First-principles data

1. Ti3Ru4Cu (R-3m), on the lattice of Ti3Ru4Al: r2SCAN resistivity from phonons at 300 K (in the basal plane) 26.55 μΩ cm, resistivity from phonons at 300 K (along c) 31.99 μΩ cm, electron-phonon coupling constant λ 0.426, electrons' mean free path at 300 K 6.445 nm